Simulation summary

At the r²SCAN level, Cd1 Hg1 Mg1 Se3 in Cm shows an effective mass of electrons of 0.11 m₀.
According to HSE, Ga1 Ge1 Na1 Se4 in I-4 has a calculated band gap E_g of 3.0 eV.